Task: estimate the DFT-HSE06 result for a Si dangling bond (backed by three C) with Sb in place of the Si near the interface of nitrided SiO2 on the polar faces of 4H-SiC (0.7 Å inside 4H-SiC at interface 1 with nitrided SiO2 (Si face, (0001))) (remark: one site in one model; this method missed its lab check).
Answer: ε(+1/0) − E_VBM, 4H-SiC 0.02 eV